Crystal, Symmetry, Case, Method, Result
Mg2Hg4STe5, No. 156, -, LDA, cell volume per atom 31.9 A^3/atom
ordered Cd0.5Hg0.5Se0.5Te0.5, No. 160, under biaxial strain of +3% in the (0001) plane, GAM, ΔE vs. the undeformed cell 9.929 meV atom⁻¹; half-trace of the in-plane stress tensor (compression negative) 1.608 GPa